First-principles data

- CdGe₂SeTe₂ in P3m1, #156: rVV10 (remark: doubtful: the cell is unstable against strain in DFT) elastic modulus C11 67.27 GPa, elastic modulus C12 29.25 GPa, elastic modulus C13 15.26 GPa, elastic modulus C33 33.23 GPa, elastic modulus C44 -10.15 GPa
- Ti₂CoPb in F-43m, #216: SevenNet-0 (machine-learned potential) elastic modulus C11 117.9 GPa, elastic modulus C12 121.9 GPa, elastic modulus C44 5.44 GPa
- YZrIn2 in Fm-3m: HISS (remark: doubtful: the cell is unstable against strain in DFT) elastic modulus C11 49.16 GPa, elastic modulus C12 94.33 GPa, elastic modulus C44 30.11 GPa
- MgAu₂Sn in P4/mmm, #123: SevenNet-l3i5 (machine-learned potential) elastic modulus C11 91.85 GPa, elastic modulus C12 59.81 GPa, elastic modulus C13 75.60 GPa, elastic modulus C33 90.23 GPa, elastic modulus C44 3.22 GPa
- TiPd₂Cd in P4/mmm, #123: PBEsol (remark: doubtful: the cell is unstable against strain in DFT) elastic modulus C11 129.2 GPa, elastic modulus C12 155.0 GPa, elastic modulus C13 131.5 GPa, elastic modulus C33 152.2 GPa, elastic modulus C44 63.23 GPa
- CdPb₅Se₃Te₃ in P3m1, #156: PBEsol elastic modulus C11 47.60 GPa, elastic modulus C12 48.42 GPa, elastic modulus C13 11.64 GPa, elastic modulus C33 102.8 GPa, elastic modulus C44 9.65 GPa
- Sr₂Sc₂O₅ in P4/mmm, #123: MACE-MPA-0+D3(BJ) (machine-learned potential) elastic modulus C11 169.8 GPa, elastic modulus C12 172.5 GPa, elastic modulus C13 62.41 GPa, elastic modulus C33 147.9 GPa, elastic modulus C44 45.10 GPa
- Pd₃NiSi₂ in P-4m2, #115: HSE06 elastic modulus C11 243.1 GPa, elastic modulus C12 150.3 GPa, elastic modulus C13 126.7 GPa, elastic modulus C33 279.9 GPa, elastic modulus C44 45.19 GPa
- LiZn₂GaPb in I-4m2, #119: PBEsol (remark: doubtful: the cell is unstable against strain in DFT) elastic modulus C11 -236.4 GPa, elastic modulus C12 322.2 GPa, elastic modulus C13 38.14 GPa, elastic modulus C33 85.81 GPa, elastic modulus C44 4.59 GPa
- Ti₂CuAl in P4/mmm, #123: HSE06 (remark: doubtful: the cell is unstable against strain in DFT) elastic modulus C11 148.1 GPa, elastic modulus C12 94.76 GPa, elastic modulus C13 115.7 GPa, elastic modulus C33 157.2 GPa, elastic modulus C44 86.80 GPa
- MnTl₁₂ in Im-3, #204: SevenNet-l3i5 (machine-learned potential) elastic modulus C11 17.53 GPa, elastic modulus C12 16.96 GPa, elastic modulus C44 -0.24 GPa
- NbAgRu in P6₃/mmc, #194: MACE-MPA-0 (machine-learned potential) (remark: doubtful: the cell is unstable against strain in DFT) elastic modulus C11 196.9 GPa, elastic modulus C12 228.9 GPa, elastic modulus C13 80.92 GPa, elastic modulus C33 339.1 GPa, elastic modulus C44 7.66 GPa
- FeRh₄Ge₃ in P4/mmm, #123: r2SCAN (remark: doubtful: the cell is unstable against strain in DFT) elastic modulus C11 226.2 GPa, elastic modulus C12 228.7 GPa, elastic modulus C13 143.1 GPa, elastic modulus C33 322.6 GPa, elastic modulus C44 23.78 GPa
- BiTaS₄ in I4₁/a, #88: PBEsol (remark: doubtful: the cell is unstable against strain in DFT) elastic modulus C11 100.1 GPa, elastic modulus C12 61.71 GPa, elastic modulus C13 46.86 GPa, elastic modulus C33 73.69 GPa, elastic modulus C44 2.66 GPa
- Hf₄CoAl in I422, #97: PET-OMat-S (machine-learned potential) elastic modulus C11 126.0 GPa, elastic modulus C12 132.9 GPa, elastic modulus C13 101.1 GPa, elastic modulus C33 126.2 GPa, elastic modulus C44 22.33 GPa
- MgBe₄S₂Se₃ in R3m, #160: PET-OMAD-S+D3(BJ) (machine-learned potential) elastic modulus C11 81.46 GPa, elastic modulus C12 102.0 GPa, elastic modulus C13 42.47 GPa, elastic modulus C33 162.1 GPa, elastic modulus C44 -598.7 GPa
- ordered Cs₀.₈Li₀.₂I in R-3m, #166: PBEsol elastic modulus C11 10.99 GPa, elastic modulus C12 10.85 GPa, elastic modulus C13 10.46 GPa, elastic modulus C33 20.32 GPa, elastic modulus C44 9.26 GPa
- Mo₃Al₂Cu₃ in P-4m2, #115: PBEsol (remark: doubtful: the cell is unstable against strain in DFT) elastic modulus C11 169.6 GPa, elastic modulus C12 223.5 GPa, elastic modulus C13 162.5 GPa, elastic modulus C33 229.4 GPa, elastic modulus C44 68.67 GPa
- VWCN in R-3m: SevenNet-l3i5 (machine-learned potential) elastic modulus C11 449.4 GPa, elastic modulus C12 430.4 GPa, elastic modulus C13 351.5 GPa, elastic modulus C33 583.9 GPa, elastic modulus C44 23.61 GPa
- TaCu in P4/nmm, #129: PBEsol (remark: doubtful: the cell is unstable against strain in DFT) elastic modulus C11 124.9 GPa, elastic modulus C12 280.9 GPa, elastic modulus C13 164.8 GPa, elastic modulus C33 282.3 GPa, elastic modulus C44 73.69 GPa
- Cs₂SF₄Cl₂ in I4/m, #87: PBEsol (remark: doubtful: the cell is unstable against strain in DFT) elastic modulus C11 8.65 GPa, elastic modulus C12 -8.08 GPa, elastic modulus C13 -10.95 GPa, elastic modulus C33 -6.20 GPa, elastic modulus C44 2.92 GPa
- RbCuCl₂ in P4/nmm, #129: PBEsol (remark: doubtful: the cell is unstable against strain in DFT) elastic modulus C11 36.16 GPa, elastic modulus C12 41.28 GPa, elastic modulus C13 10.25 GPa, elastic modulus C33 46.41 GPa, elastic modulus C44 6.49 GPa
- CuSnBi in F-43m: LDA elastic modulus C11 114.8 GPa, elastic modulus C12 53.89 GPa, elastic modulus C44 -1.29 GPa
- Ti3In in P4/mmm: PBEsol (remark: doubtful: the cell is unstable against strain in DFT) elastic modulus C11 96.13 GPa, elastic modulus C12 135.0 GPa, elastic modulus C13 103.3 GPa, elastic modulus C33 125.0 GPa, elastic modulus C44 72.21 GPa